Calculated properties

Within mBJ, TiZn2GeO6 (space group R3) is found to have a hole mass (harmonic mean over directions) of 2.931 m_e.
Within GGA-PBE, ZnMgO2 (space group R3m) ((0001) in-plane biaxial strain of +1.6%) (remark: without LO-TO splitting) is found to have a top optical phonon of 518 cm-1.
Within GGA-PBE, GaK3Se3 (space group P21/c) ((010) in-plane biaxial strain of -1.5%) is found to have a lattice constant a of 8.070 Å, a lattice constant b of 13.61 Å, a lattice constant c of 10.40 Å, a density of 3.117 g/cm³, a mean distance to the nearest neighbour of 2.796 Å and a shortest distance from K to its first shell of neighbours of 3.233 Å.
Al7P2As5 (space group R3m) was studied in DFT-LDA, where its mean electron mass equals 0.34 m_e.
Within CHGNet 0.3.0 (machine-learned potential), GeSi2N4 (space group Imma) (uniaxial strain ∥ [100]: +2.4%) is found to have an energy relative to the unstrained cell of 5.094 meV/atom and a uniaxial stress, positive in tension of 7.582 GPa.
Within HSE06@PBE, BaSnZr2O6 (space group Amm2) is found to have a calculated band gap of 4.51 eV.
Within GGA-PBEsol, MoWO6 (space group P4cc) ((100) in-plane biaxial strain of -1.5%) is found to have a lowest optical phonon at the zone centre (negative if imaginary) of -193.1 cm⁻¹.
tin carbide (SnC) (space group P63mc) was studied in GW (G0W0 from PBEsol), where its calculated smallest direct gap equals 1.379 eV.